r²SCAN + SOC run on tetragonal Mn2RhPd9 (space group P4/mmm) finished: MCA constant = 0.31 MJ/m³, magnetocrystalline anisotropy (MCA) = 0.17 meV per magnetic atom, μ₀H_K = 0.95 T, κ (magnetic hardness) = 0.76, theoretical (BH)_max = 134 kJ/m³
r²SCAN + SOC run on tetragonal CaLaMg2Co (space group P4/mmm) finished: MCA constant = 0.11 MJ/m³, magnetocrystalline anisotropy (MCA) = 0.091 meV per magnetic atom
r²SCAN + SOC run on orthorhombic Ba4GdSbO8 (space group Cmmm) finished: MCA constant = 0.0003 MJ/m³, magnetocrystalline anisotropy (MCA) = 0.0004 meV per magnetic atom
r²SCAN + SOC run on monoclinic Co2Ni8Ge (space group C2/m) finished: MCA constant = 0.39 MJ/m³, magnetocrystalline anisotropy (MCA) = 0.029 meV per magnetic atom, μ₀H_K = 1.2 T, κ (magnetic hardness) = 0.86, theoretical (BH)_max = 130 kJ/m³